* vacancy on an O site with 2 La taking the place of 2 neighbouring Hf near the monoclinic HfO2(001)/a-SiO2 interface, distance to interface 1 = 0.2 Å, in m-HfO2: r²SCAN (remark: one site in one model; one charge is only metastable; the defect moves or rebonds away from this site; the same calculation in HSE06 missed its lab check) CTL (0/-1) relative to the m-HfO2 VBM 4.86 eV